GGA-PBE predicts that the (010) surface of CuInTe2 (C2/m) (8.3 Å film) has a surface energy of 0.3 J/m2.
DFT-LDA gives the (010) surface of ReCoP (Pnma) (7.6 Å film) a work function of 5.2 eV.
PBE0 predicts that Sb substituting for Se in Bi2O2Se (I4/mmm) (1 in 5) has a theoretical widest gap near the Fermi level of 0.481 eV and a theoretical gap between filled and empty levels of 0.000 eV.
Measurements on ZnGeAs2 (chalcopyrite, I-42d) find an electron affinity of 4.2 eV. r²SCAN gives chalcopyrite ZnGeAs2(110) surface (I-42d) (10.2 Å thin film) an electron affinity of 4.6 eV.
Experimentally, Ni (fcc, Fm-3m) has an ordered moment of 0.6 μB (for Ni, 0 K, neutron diffraction). r²SCAN gives hcp Ni (P63/mmc) a density of states within about 0.4 eV of the Fermi level of 1.443 states/eV per atom, a spin polarisation near the Fermi level of -80.14 % and a largest spin moment on one atom of 0.805 μB.
GGA-PBEsol predicts that neutral V_Pb (site 1 of 2) in PbSiC2 (P3m1) (cell size N_atoms = 32) has a mean outward shift of the defect site's first shell of neighbours of -1.414 Å and a largest shift of a host atom of 2.665 Å.
SCAN gives Mo substituting for W in TiWRh2 (P4/mmm) (25% Mo) a density of states within about 0.4 eV of the Fermi level of 0.779 states/eV per atom.
HSE06@PBE gives the (110) surface of Rb2ClI (P4/mmm) (5.8 Å film) a theoretical smallest direct gap of 4.659 eV.